DFT results

monoclinic sodium hydrogen sulfide (space group P2_1/m); LDA; E_form: -0.80 eV/atom; vs experimental value: NaHS (R-3m): formation enthalpy -237.23 kJ/mol (298 K)
monoclinic ordered Ge0.5Si0.5O2 (space group P2_1/c); PBE; E_form: -2.07 eV/atom